Ag3TlGa2S6 [I-4] by PET-OMAD-S (machine-learned potential) -> Hill-averaged shear modulus GH 18.18 GPa, Hill Young's modulus EH 49.77 GPa, C11 79.65 GPa, C12 57.67 GPa, C13 55.26 GPa, C33 74.16 GPa
KBaBi [F-43m] by LDA (remark: doubtful) -> hole conductivity effective mass (directional harmonic mean) 0.914 m_e